First-principles data

Compound  Space group  System  Theory  Largest persistent d-electron local moment in the paramagnet [μ_B]  Largest instantaneous d-shell moment m_inst [μ_B]
RbMo3Se3  P63/m  (0001) facet, 4.5 Å thick film  PBEsol+DMFT  0.183  1.717